Calculated properties

We ran DFT-HSE06 on LiGdSiO4 (space group Pnma) and found that its theoretical energy gap is 6.45 eV.

When Y8O10(O2)F2 (space group P-1) is calculated with DFT-r2SCAN, the volumetric mass density is 5.07 g/cm3, the decomposition energy (negative if stable) is 64 meV/atom and the energy of cohesion is 6.85 eV per atom.

When CsGdOs4Si2As2 (space group P4/mmm) is calculated with DFT-r2SCAN (remark: the magnetic order is undecided), the net magnetization is 0.00 μB per atom.

When a (41-50) slab of Zr6Ru6OsAl (space group R-3) is calculated with DFT-r2SCAN, the electron work function is 3.64 eV.

We ran r2SCAN+rVV10 on Ag3TaTe4 (space group P-43m) and found that its volumetric mass density is 6.55 g/cm3, its decomposition energy (negative if stable) is -5 meV/atom and its energy of cohesion is 3.67 eV per atom.

We ran DFT-r2SCAN on interstitial H in NbGeSb (space group Pnma) and found that its binding energy of a single interstitial H atom is -1.14 eV, its lattice volume expansion due to a single hydrogen interstitial is 4.6 Å3 and its difference in total cell magnetic moment (with minus without one interstitial H atom) is 0.00 μB.

We ran DD-r2SCANH with spin-orbit coupling on Ba7I2F12 (space group I4/mmm) and found that its energy by which the lowest direct gap exceeds the band gap with the DD-r2SCANH functional is 0.00 eV.

When AgGaTeS (space group Cc) is calculated with r2SCAN+rVV10, the rigidity modulus is 18 GPa and the Young's modulus E is 49 GPa.